Calculated properties

According to DFT-r2SCAN, H_i in a-In-Sn-O (In:Sn = 5:1) (charge: -1, H–Sn bond: 1.82 Å, H–In bond: 1.86 Å, nearest O to H: 2.27 Å) (remark: a learned potential made the glass; this method's wavenumbers just missed their lab check) has a highest harmonic wavenumber of H of 1802 cm-1 and a Bader charge of H of -0.44 e.